Calculated properties

When Pt-site Au ($\mathrm{Au_{Pt}}$) in PtZn$_3$ (Pmmn, No. 59) (1 in every 8 substituted) is calculated with r2SCAN+rVV10, the DOS within ~0.4 eV of E$_F$ is 0.257 states/eV per atom.
When a neutral Ga-on-Ni antisite ($\mathrm{Ga_{Ni}}$) (site 2 of 3) in Ga$_3$InLa$_2$Ni$_4$ (P$\bar{4}$m2, No. 115) (30-atom supercell) is calculated with HSE, the DOS within ~0.4 eV of E$_F$ is 0.537 states/eV per atom.
We ran GGA-PBEsol on CrTa$_2$ (I4/mmm, No. 139) and found that its DOS within ~0.4 eV of E$_F$ is 1.108 states/eV per atom.
We ran HSE on CaSr3Ni (Fmm2) and found that its DOS within ~0.4 eV of E$_F$ is 0.599 states/eV per atom.
When Ir-site Fe ($\mathrm{Fe_{Ir}}$) in Cu$_3$Ir$_4$O$_{12}$ (Im$\bar{3}$, No. 204) (1 in every 8 substituted) is calculated with HSE (remark: doubtful: the cell isn't fully relaxed), the DOS within ~0.4 eV of E$_F$ is 0.112 states/eV per atom, the spin polarisation near the Fermi level is -41.48 %, the net spin magnetization integrated over the cell is 11 μ_B and the largest local magnetic moment (spin contribution) is 4.132 μ_B.
When a neutral Ni-on-Co antisite ($\mathrm{Ni_{Co}}$) (next to 6 Co, 1 Mo, 2 Ni and 3 Ti) in Co$_6$MoNi$_3$Ti$_2$ (R3m, No. 160) (36-atom supercell) is calculated with r²SCAN (remark: doubtful: the cells may be in different spin or electronic states, so their differences needn't come from the stated change), the DOS within ~0.4 eV of E$_F$ is 0.569 states/eV per atom and the net spin magnetization integrated over the cell is 10.31 μ_B.
When Al$_3$NbRu$_6$Ti$_2$ (C2/m, No. 12) is calculated with r²SCAN, the DOS within ~0.4 eV of E$_F$ is 0.670 states/eV per atom.
When Ba2Au4Zn3Ga (P-4m2) is calculated with HSEsol, the DOS within ~0.4 eV of E$_F$ is 0.398 states/eV per atom.